Simulation summary

compound, system, functional, remark, E_act (adsorbed reactants → TS) [eV], barrier height relative to the separated reactants [eV], energy barrier for the back reaction from the adsorbed product complex [eV]
a-SiO2 surface at a coverage of 4.1 F nm⁻², "etch step (*O)3SiF + HF(g) + H2O(g) → (*O)2SiF2 + *OH + H2O(g) (HF breaking the Si-O back bond, with H2O as the proton's relay), central Si with r(Si–F) = 1.56 Å and r(Si–O) = 1.61, 1.62, 1.64 Å before reaction, scissile bond 1.64 Å, A_cell = 1.45 nm²", HSE06-D3(BJ)//r²SCAN+rVV10 with a ωB97M-V cluster correction, "r2SCAN+rVV10 missed its lab check on barriers; one patch of a glass that a learned potential made; one site of one small amorphous model; the surface is metastable, as it has a lower form", 0.95, 0.01, 1.76